Within r²SCAN+rVV10, a single Os adatom on clean MgO(100) (remark: functionals disagree on its spin) is found to have a closest O separation at the energetically most favourable adsorption site of 2.04 Å, a height h at the preferred adsorption site, above the top atom of the clean surface of 2.09 Å, a net atomic charge from Bader analysis at the most stable site of -0.25 e and an unsigned Hirshfeld spin moment of the adatom in its ground-state adsorption site of 3.66 μB.